First-principles data

Formula  Symmetry  Functional  Spin polarisation of current [%]
K3Cr2VTe6  No. 12  r²SCAN+rVV10  93
K2U2TiSe6  No. 12  r²SCAN+rVV10  100